CsKO (F-43m, no. 216), (1 1 0) surface plane, 4.7 Å film
functional: PBE+D3(BJ)
calculated energy gap: 1.0 eV

Au2SO4 (Fddd, no. 70), two-dimensional crystal, 2 layers
functional: hybrid DFT (HSE06)
calculated energy gap: 2.7 eV

AgHF2 (R-3m, no. 166), (11-20) surface plane, 9.3 Å film
functional: HSE03
calculated energy gap: 3.5 eV

InGaSSe (R3m), sheet, 2 layers
functional: LDA (VWN)
calculated energy gap: 1.0 eV

Ru2NiSi6 (Immm), (100) surface, 5.8 Å film
functional: DFT (PBEsol)
calculated energy gap: 0.0 eV

In2AlP3 (Imm2, no. 44), (0 1 0) surface plane, 18.2 Å film
functional: HSE06@PBE
calculated energy gap: 1.9 eV

LiNa3O2 (Ibam)
functional: HSE06@PBE
calculated energy gap: 2.1 eV

TaNb2N3 (Cm, no. 8), (0 1 0) surface plane, 5.9 Å film
functional: DFT (PBE)
calculated energy gap: 0.0 eV

Li3Al2GaO6 (C2/m, no. 12), (0 1 0) surface plane, 8.5 Å film
functional: HSE06@PBE
calculated energy gap: 5.1 eV

InAl3O6 (R3)
functional: DFT (PBEsol)
calculated energy gap: 3.7 eV

SrPtZnGa (R3m, no. 160), (11-20) surface plane, 8.7 Å film
functional: DFT (PBEsol)
calculated energy gap: 0.0 eV

ordered GaSe0.5S0.5 (P3m1, no. 156)
functional: SCAN
calculated energy gap: 1.5 eV